| Formula | System | Method | Remark | ¹⁷O C_Q [MHz] |
|---|---|---|---|---|
| amorphous InGaZnO4 cooled from the melt at 270 K/ps | O atom (bonded to 2 In and 1 Zn at 1.89 to 2.05 Å), defect-free, quenched sample 2 | HSE06 on r2SCAN geometries | such values missed their lab check; a learned potential made the glass | 5.88 |